According to DD-RSH-CAM, Au at an interstitial site in zinc-blende cadmium telluride [F4̄3m, cubic] has a shortest Au–Te bond length, q = +1 of 2.77 Å.